Computed values

Q: What does r2SCAN give for cleavage through a sheet of La on Mo sites in the (100) plane of Mo in Im-3m (2.52 La per nm² or 1 per 4 primitive cells of the plane, neutral cell, cut between atomic planes 1.58 Å apart) (remark: not checked against measurements; r2SCAN probably overstates the clean faces' magnetism)?
A: The change in the rigid work of separation per La atom (from the pure crystal's) is -3.69 eV, the peak traction (in rigid separation) is 32.7 GPa and the relative change in the peak traction (from the pure crystal's) is -23.7 %.